According to r2SCAN ΔSCF on r2SCAN+rVV10 geometries, a C atom (in C5H7O2; bonded to H and 2 C) of reacted acetylacetone (enol) (split into C5H7O2 (on Y) and H (on O)) on fluorinated bixbyite Y2O3(111), with 3.1 bridging F per nm² (coverage 0.52 per nm²) (remark: its lab check passed, but had no case like this; other products may be lower) has a C 1s core ionization energy (relative to the vacuum level of the surface with no adsorbate, calibrated using one experimental peak) of 289.11 eV.

According to rev-vdW-DF2 + harmonic transition-state theory, chlorine ingress at the Co/Si-terminated (110) face of CoSi2 (1.2 Cl atoms/nm², from its most stable site on the surface to that up to 2.15 Å deep) (remark: not checked against measurements; a lower route may have been missed; the saddle leads to a state with a displaced host atom) has a log₁₀ rate constant (s⁻¹) at 200 °C of -54.6, a log₁₀ rate constant (s⁻¹) at 300 °C of -43.0 and a log₁₀ rate constant (s⁻¹) at 400 °C of -34.8.

At the DFT (r2SCAN) level, P migration by the interstitial mechanism in MoN [Pnma] (at rest P takes a site of N and pushes that atom out, at the highest saddle for diffusion in three dimensions, P next to 1 N, host Mo displaced off the lattice sites) shows a closest P-N contact of 1.66 angstrom, a P–vacancy distance (vacancy on the nearest ideal Mo site) of 1.09 angstrom and a jump length λ of the phosphorus atom of 1.72 angstrom.

At the r2SCAN+rVV10 level, the band of the antisymmetric Cu-O stretch of O bonded to three Cu and Hf (one mode per cell) at the reacting site after the step HfCl4 → HfCl3* + Cl* on bare Cu2O(111) (1.2 nm² cell) (remark: not checked against measurements; another termination may be more stable; the product may have lower forms) shows an infrared intensity per cell for polarization perpendicular to the surface of 0.1 km/mol.

According to HSE06 (partly with r2SCAN force constants) + T-matrix and Boltzmann transport, a F_i center in monoclinic HfO2 (charge -1, no free-carrier scattering, 1e20 defects/cm³) (remark: the same calculation in r2SCAN missed its lab check on dopants that give free carriers; the defect's scattering is probably a little low; the host's anharmonic force constants fit less well than usual) has an average defect scattering rate of 1.5 THz phonons from the force-constant difference alone of 7.8 ns⁻¹, an average defect scattering rate of 2 THz phonons from the force-constant difference alone of 38 ns⁻¹, an average defect scattering rate of 3 THz phonons from the force-constant difference alone of 45 ns⁻¹, an average defect scattering rate of 4 THz phonons from the force-constant difference alone of 49 ns⁻¹, an average defect scattering rate of 6 THz phonons from the force-constant difference alone of 88 ns⁻¹ and an average defect scattering rate of 8 THz phonons from the force-constant difference alone of 120 ns⁻¹.

According to RPBE//r2SCAN+rVV10, the ligand transfer F* + AlCl(CH3)2 → Cl* + AlF(CH3)2, which hands Cl to a top Ga atom (originally bonded to 3 F and 2 O) on fluorinated beta-Ga2O3(010), 11.6 F/nm² (1.37 nm² cell) (remark: r2SCAN+rVV10 missed its lab check on barriers; a higher saddle may lie on the way; a lower path may exist; a more strongly bound state lies off this path; the ligand ends on another atom; the surface is metastable, as it has a lower form) has a highest overall barrier between any state and a later state, with the desorption step counted of 0.41 eV.

According to DFT (r2SCAN), a Co_Li center in ferroelectric LiTaO3 [R3c] has a Bader charge on Co for defect charge state q = +5 of 1.78 e, a Bader charge on Co for defect charge state q = +4 of 1.75 e, a Bader charge on Co for defect charge state q = +3 of 1.68 e, a Bader charge on Co for defect charge state q = +2 of 1.50 e, a Bader charge on Co for defect charge state q = +1 of 1.39 e and a Bader charge on Co for defect charge state q = 0 of 1.00 e.

At the DFT-PBEsol level, the band of the symmetric C-H stretch of CH3 bonded to O (3 modes per cell) at the reacting site before the step O-H* + O-Hf(OMe)3* → (O)2Hf(OMe)2* + MeOH (earlier: Hf(OMe)4 monomer binds at O-H and loses OMe as MeOH) on amorphous SiO2 with 4.1 OH per nm² (1.5 nm² cell) (remark: not checked against measurements; one small patch, and a learned potential made the glass; rough, from few k-points) shows an infrared intensity per cell, sum of the two in-plane polarizations of 150 km/mol.